Computed values

[DFT-LDA] alpha-GeSe [Pnma], sheet, 2 layers: cleaving energy = 0.44 J m-2
[PBEsol+D3] Bi2 Te3 [R-3m, no. 166], 2D sheet, N = 2 layers: cleaving energy = 0.53 J m-2